Compound; Case; Functional; Remark; Result
product state of O-H* + Ru(C6H6)(chd) → O-Ru(C6H6)(chd·H)* on a-HfO2 at 6.7 OH nm⁻²; H2 adsorbed, in-plane cell area 1.19 nm²; transition-state theory on rev-vdW-DF2//r2SCAN+rVV10; "not checked against measurements; one patch of a glass that a learned potential made"; "Arrhenius E_des for intact molecular desorption at 250 °C 0.04 eV; log10 of the rate constant for non-dissociative desorption in s⁻¹ at 150 °C 12.3; log10 of the rate constant for non-dissociative desorption in s⁻¹ at 250 °C 12.4; log10 of the rate constant for non-dissociative desorption in s⁻¹ at 350 °C 12.5; log10 of the rate constant for non-dissociative desorption in s⁻¹ at 450 °C 12.5"
bare W(110); "WCl5 adsorbed on a full inhibitor layer of butanethiol (bound by BuSH → C4H9S* + ½ H2; 6.1 per nm²), 1.48 nm² cell"; transition-state theory on optB88-vdW//r2SCAN+rVV10; "not checked against measurements; the adsorbed precursor is ionized, so this holds only at about one per cell; with estimated vibrations"; "Arrhenius E_des for intact molecular desorption at 400 °C 1.03 eV; log10 of the rate constant for non-dissociative desorption in s⁻¹ at 250 °C 7.0; log10 of the rate constant for non-dissociative desorption in s⁻¹ at 400 °C 9.2; log10 of the rate constant for non-dissociative desorption in s⁻¹ at 550 °C 10.6"
bare (0001) face of ruthenium; "bis(ethylcyclopentadienyl)ruthenium adsorbed on a full inhibitor layer of (diethylamino)trimethylsilane (bound by SiMe3(NEt2) → SiC7H18N* + ½ H2; 1.9 per nm²), in-plane cell area 1.57 nm²"; transition-state theory on r2SCAN+rVV10; "not checked against measurements; with estimated vibrations"; "Arrhenius E_des for intact molecular desorption at 250 °C 0.55 eV; log10 of the prefactor of molecular desorption in s⁻¹ at 250 °C 18.2; log10 of the rate constant for non-dissociative desorption in s⁻¹ at 150 °C 11.7; log10 of the rate constant for non-dissociative desorption in s⁻¹ at 250 °C 13.0"
pristine (100) surface of TiN; "Mo(CO)6 adsorbed on a full inhibitor layer of 3-hexyne (bound by hexyne → C6H9* + ½ H2; 2.8 per nm²), in-plane cell area 1.78 nm²"; transition-state theory on optB88-vdW//r2SCAN+rVV10; "not checked against measurements; its electronic state is in doubt; with estimated vibrations"; "Arrhenius E_des for intact molecular desorption at 250 °C 0.52 eV; log10 of the rate constant for non-dissociative desorption in s⁻¹ at 150 °C 10.2; log10 of the rate constant for non-dissociative desorption in s⁻¹ at 250 °C 11.4; log10 of the rate constant for non-dissociative desorption in s⁻¹ at 350 °C 12.2"
amorphous SiO2 with 4.1 OH per nm²; "MoCl5 adsorbed on a full inhibitor layer of benzoic acid (bound by PhCOOH + OH* → C7H5O2* + H2O; 3.4 per nm²), 1.45 nm² cell"; transition-state theory on optB88-vdW//r2SCAN+rVV10; "not checked against measurements; one patch of a glass that a learned potential made; the slab has a lower form; with estimated vibrations"; "Arrhenius E_des for intact molecular desorption at 400 °C 0.74 eV; log10 of the rate constant for non-dissociative desorption in s⁻¹ at 250 °C 9.4; log10 of the rate constant for non-dissociative desorption in s⁻¹ at 400 °C 11.0; log10 of the rate constant for non-dissociative desorption in s⁻¹ at 550 °C 12.0"
amorphous Al2O3 at an OH density of 7.2 per nm² with adsorbed Ru(chd)(CO)2*, formed by loss of CO from Ru(chd)(CO)3; H2 adsorbed, in-plane cell area 1.11 nm²; transition-state theory on optB88-vdW//r2SCAN+rVV10; "not checked against measurements; one patch of a glass that a learned potential made; the slab has a lower form"; "Arrhenius E_des for intact molecular desorption at 250 °C 0.03 eV; log10 of the rate constant for non-dissociative desorption in s⁻¹ at 150 °C 12.8; log10 of the rate constant for non-dissociative desorption in s⁻¹ at 250 °C 12.9; log10 of the rate constant for non-dissociative desorption in s⁻¹ at 350 °C 12.9; log10 of the rate constant for non-dissociative desorption in s⁻¹ at 450 °C 12.9"